Within transition-state theory on r2SCAN+rVV10 (no better than guessing on published processes), the initial uptake of tetrakis(dimethylamido)hafnium with no inhibitor on bare Rh(111) as against amorphous HfO2 with 6.7 × 10¹⁴ OH/cm² (precursor partial pressure 10 Pa) (remark: this method missed its lab check on sticking probabilities; first steps on ideal surfaces, not a film's selectivity; one patch of a glass that a learned potential made; this approach missed its lab check on selectivity; uptake on Rh(111) may be too high) is found to have a log10 of the uptake rate on Rh(111) over that on HfO2 (150 °C) of 0.0, a log10 of the uptake rate on Rh(111) over that on HfO2 (250 °C) of 0.0 and a log10 of the uptake rate on Rh(111) over that on HfO2 (350 °C) of 0.0.